Calculated properties

## TiNb2Mo2N5 (space group No. 156)
PET-OMAD-S (machine-learned potential) results
elastic stiffness constant C44: 166.2 GPa
Hill-averaged Poisson ratio: 0.259
isotropic aggregate VP: 8.102 km/s
vt (polycrystal): 4.623 km/s
Debye temperature from elastic constants: 707.6 K

## Ti4ZnCoN2 (space group No. 38)
HSE06 results
average DOS within approximately ±0.2 eV of the Fermi level: 0.415 states/eV per atom